DFT results

Within DFT-r2SCAN, Cu2SiSe3 [Cc] (-0.8% isotropic strain within the (010) plane) is found to have a volume of 20.5 Å³ per atom.